DFT results

Phosphorus at the arsenic position (PAs) (site 3 of 6) in ordered In0.5Ga1.5BAs3 (Pm) (1 in 12) was studied in WC, where its electronic DOS in a window of about ±0.4 eV centered on the Fermi energy equals 0.038 states/eV per atom.
The (10-10) face of GaCuMn (P-62m) (8.1 Å film) was studied in vdW-DF-cx, where its electron work function equals 4.27 eV.
The (11-20) surface of Hf2CSe (R3m) (6.8 Å film) was studied in HSE03, where its calculated band-gap energy equals 0.00 eV.
PbSnTe2 (P21/m) was studied in evGW0@r²SCAN, where its calculated band-gap energy equals 0.40 eV.
Within TM, a neutral N vacancy (site 4 of 5) in Ta3W5C3N5 (Pm) (32-atom cell) is found to have an electronic DOS in a window of about ±0.4 eV centered on the Fermi energy of 0.403 states/eV per atom.
Within PET-OMat-S (machine-learned potential), FeRuTiGe (F-43m) is found to have a modulus of rigidity (Hill average) of 111.0 GPa, a Hill Young's modulus E_H of 284.4 GPa, a single-crystal elastic constant C11 of 371.1 GPa, a single-crystal elastic constant C12 of 138.9 GPa, a single-crystal elastic constant C44 of 107.7 GPa and a Poisson's ratio (Voigt–Reuss–Hill average) of 0.281.
Re substituting for Sn in L12 Ni3Sn (Pm-3m) (1 in 8) was studied in DFT-r2SCAN, where its lattice constant a equals 3.674 Å, its average distance from the impurity site to the 12 nearest atoms equals 2.519 Å and its relative change in mean atomic volume equals -1.177 %.
Within HSE12+SOC, TaYN2O (Pmc2_1) is found to have a polycrystalline shear wave velocity of 3.070 km/s and a θ_D^el of 436.5 K.